Simulation summary

Task: estimate the rev-vdW-DF2//r2SCAN+rVV10 result for the etch step (*N)2SiF2 + H(g) → (*N)SiF2• + *NH (H• breaking the Si-N back bond, from the N side; once the site has reacted with 1 HF; the site also has a dative bond to *NH2) on β-Si3N4(0001) with 6.0 NH2 and 6.0 NH per nm² (1.50 nm² cell) (remark: not checked against measurements).
Answer: reactant adsorption energy before reaction (negative means binding) -0.24 eV

Task: estimate the RPBE//r2SCAN+rVV10 result for the reaction La-O-H* + LaCp3 → La-O-La(C5H5)2* + CpH (next cycle's ligand exchange; following O-H* + LaCp3 → O-La(C5H5)2* + CpH and then O-La(C5H5)2* + H2O → O-La(C5H5)(OH)* + CpH and then O-La(C5H5)(OH)* + H2O → O-La(OH)2* + CpH; the grafted La is bonded to two O and two OH of the surface) on α-cristobalite SiO2(101) with 4.9 single silanols per nm² (1.63 nm² cell) (remark: not checked against measurements; the reference surface relaxed to a lower form; the starting fragment isn't quite the equation's).
Answer: E_ads before reaction (negative = bound) -0.22 eV, overall reaction energy ΔE (isolated reactants → isolated products) -0.14 eV, E(adsorbed products before desorption) − E(separated reactants) 0.20 eV and energy cost of releasing the product molecule from the surface into the gas phase -0.34 eV

Q: What does RPBE//r2SCAN+rVV10 give for the reaction MoCl5 → MoCl4* + Cl* (dissociative adsorption) on bare Ir(111) (1.02 nm² cell) (remark: not checked against measurements)?
A: The reactant adsorption energy (negative if bound) is -1.26 eV, the product energy referenced to the separated reactants is -1.38 eV and the energy of the product at the best site found, relative to the separated reactants is -1.45 eV.

Task: estimate the r2SCAN+rVV10 result for the etch step (*GeH)(*Si)2SiH + HCl(g) → (*Si)2SiHCl + *GeH2 (HCl breaking the Si-Ge dimer bond) on H-terminated Si0.5Ge0.5(100)-(2×1) with one H per dimer atom (reacting Si initially bonded to H (1.49 Å), Si (2.35 Å), Si (2.36 Å) and Ge (2.46 Å), breaking the 2.46 Å bond, cell area 1.22 nm²) (remark: not checked against measurements; one random arrangement of the alloy).
Answer: E_ads of the reactant (negative if bound) -0.16 eV and relative energy of the product (separated reactants = 0) -0.88 eV